Calculated properties

gaseous BMe2(acac)⁺, doublet, cation of: (acetylacetonato)dimethylborane
functional: ωB97X-D3(BJ)
highest Hirshfeld spin population on one methyl ligand: 0.70
Hirshfeld spin population on the acetylacetonato ligand: 0.13